Computed values

| Crystal | Method | Remark | Result |
|---|---|---|---|
| amorphous Ca50Al28Si22 oxide | r2SCAN+rVV10 | a learned potential made the glass | material density 2.907 g/cm3; Young's modulus 83.0 GPa; mean number of nearest neighbours around a cation 5.01; mean bond length ⟨d⟩ 2.112 Å; per-atom formation energy -3.26 eV/atom |
| a-Si₀.₂₅As₀.₂₈Se₀.₂₈S₀.₁₉ | r2SCAN with HSE06's shift | a learned potential made the glass; this method failed a lab check: Tauc gap, between like materials | computed Tauc gap 1.93 eV |
| a-Zn₀.₅₃In₀.₂₂Ga₀.₁₆Sn₀.₀₉O₁.₂₈ | r2SCAN with HSE06's shift | a learned potential made the glass | index of refraction at 633 nm 2.061 |
| amorphous Al71Si20Mg9 oxide | a learned potential | - | mass density ρm 2.776 g/cm3; atomic number density ρ0 82.41 atoms/nm³; mean cation co-ordination number 4.356 |
| a-Ge₀.₀₅As₀.₁₇Te₀.₂₉Se₀.₄₉ | r2SCAN+rVV10 | a learned potential made the glass | material density 4.862 g/cm3; Young's modulus 17.1 GPa; average coordination number 2.30; mean bond length ⟨d⟩ 2.514 Å; per-atom formation energy 0.00305 eV/atom |
| amorphous (SiO2)0.486(Na2O)0.203(B2O3)0.149(BaO)0.162 | r²SCAN | a learned potential made the glass | static dielectric constant ε0 6.40 |
| a-Sn₀.₆₃Zn₀.₁₈In₀.₁₄Ga₀.₀₅O₁.₇₂₅ | r2SCAN+rVV10 | a learned potential made the glass | material density 6.445 g/cm3; Young's modulus 115 GPa; mean number of nearest neighbours around a cation 5.52; mean bond length ⟨d⟩ 2.063 Å; per-atom formation energy -1.74 eV/atom |
| amorphous Hf50Y39Si11 oxynitride with 13% N | r2SCAN with HSE06's shift | a learned potential made the glass | computed Tauc gap 4.37 eV; index of refraction at 633 nm 2.082 |
| a-Hf₀.₃₇La₀.₃₁Al₀.₂₅Ba₀.₀₇O₁.₆₅ | r2SCAN with HSE06's shift | a learned potential made the glass | computed Tauc gap 5.51 eV; index of refraction at 633 nm 1.972 |
| Ti₀.₅₂Al₀.₁₈B₀.₃ amorphous alloy | r²SCAN | a learned potential made the glass | material density 4.096 g/cm3; average coordination number 11.5; mean bond length ⟨d⟩ 2.641 Å; per-atom formation energy -0.355 eV/atom |
| a-Si₀.₄₇B₀.₂₅Zn₀.₁₆La₀.₁₂O₁.₆₅₅ | r²SCAN | a learned potential made the glass | static dielectric constant ε0 7.20 |
| a-Zn₀.₅₅Ga₀.₃₆Ge₀.₀₉O₁.₂₇ | r2SCAN+rVV10 | a learned potential made the glass | material density 5.248 g/cm3; Young's modulus 91.1 GPa; mean number of nearest neighbours around a cation 4.32; mean bond length ⟨d⟩ 1.927 Å; per-atom formation energy -1.76 eV/atom |